Computed values

isolated Sb adatom at the B-type step (triangular microfacet) on Ru(0001) | r2SCAN+rVV10 (remark: this method missed its lab check on barriers; the program warned about an electronic state; the slab's magnetism may be an artefact) | diffusion barrier for hopping along the lower step edge: 0.513 eV | E_ex for descent of the step (from the upper edge): 0.835 eV | Ehrlich-Schwoebel (ES) barrier, exchange mechanism, as descent saddle minus terrace saddle: 0.684 eV